DFT results

FePdSb4 in P21/c, (001) surface, 9.6 Å film by GGA-PBEsol -> mean density of states in a window of roughly ±0.2 eV centred on E<sub>F</sub> 0.522 states/eV per atom
CuHfRhZn in No. 216, (110) slab, film 8.7 angstroms in thickness by r²SCAN -> mean density of states in a window of roughly ±0.2 eV centred on E<sub>F</sub> 0.474 states/eV per atom
Ni<sub>4</sub>Rh in No. 87, (101) slab, film 9.0 angstroms in thickness by optB88-vdW -> mean density of states in a window of roughly ±0.2 eV centred on E<sub>F</sub> 1.677 states/eV per atom, spin polarization around the Fermi energy -55.75 %, largest on-site spin moment 0.780 Bohr magnetons
As<sub>2</sub>BaFeRh in No. 119, (100) slab, film 6.0 angstroms in thickness by GGA-PBEsol -> mean density of states in a window of roughly ±0.2 eV centred on E<sub>F</sub> 0.648 states/eV per atom, spin polarization around the Fermi energy -30.86 %, largest on-site spin moment 2.139 Bohr magnetons
CoP<sub>2</sub>W in No. 194 by GGA-PBEsol (remark: doubtful) -> mean density of states in a window of roughly ±0.2 eV centred on E<sub>F</sub> 0.424 states/eV per atom
InPd<sub>2</sub>Zr, (110) thin film, roughly 7 angstroms thick by TASK -> mean density of states in a window of roughly ±0.2 eV centred on E<sub>F</sub> 0.621 states/eV per atom
Al<sub>2</sub>Sc<sub>3</sub>Zn in No. 123 by r²SCAN -> mean density of states in a window of roughly ±0.2 eV centred on E<sub>F</sub> 0.469 states/eV per atom
Hf4IrAs in P4/mcc, (101) surface, 8.4 Å film by GGA-PBEsol -> mean density of states in a window of roughly ±0.2 eV centred on E<sub>F</sub> 0.899 states/eV per atom